Calculated properties

formula & space group & system & functional & computed band gap bowing parameter [eV] \\
\hline
IrSb$_{2.25}$As$_{0.75}$ & Im$\bar{3}$ & statistically disordered mixed crystal & HSE06 & 1.06 \\
Bi2Te0.333Se2.667 & R-3m & random alloy & HSE06 & 0.43 \\